RbCuTe (P63/mmc)
functional: HSE06
calculated band gap: 1.6 eV

SrLuPd2Ag (Pmmn)
functional: r2SCAN
density: 8.65 g/cm³
energy above competing phases: 48 meV/atom
cohesive energy: 4.08 eV/atom
states at Fermi level: 0.44 per eV per atom

K2ZnO2 (Ibam), (1 2 1) face
functional: r²SCAN+rVV10
surface energy: 0.6 J/m2

CaMgSiS4 (Pnma)
functional: r2SCAN
energy of formation: -1.6 eV/atom